First-principles data

With r2SCAN, we obtain for model 3 of an O vacancy near the interface of SiO₂ on polar 4H-SiC faces (2.3 Å into the amorphous SiO2 from interface 2, the C face, (000-1), of 4H-SiC against SiO2, at a site bonded to 2 Si) (remark: one site in one model; one charge is only metastable; the same calculation in HSE06 missed its lab check) a +2/+1 trap level above the valence band edge of 4H-SiC of -0.32 eV, a +2/0 trap level above the valence band edge of 4H-SiC of -0.71 eV and a +1/0 trap level above the valence band edge of 4H-SiC of -1.11 eV.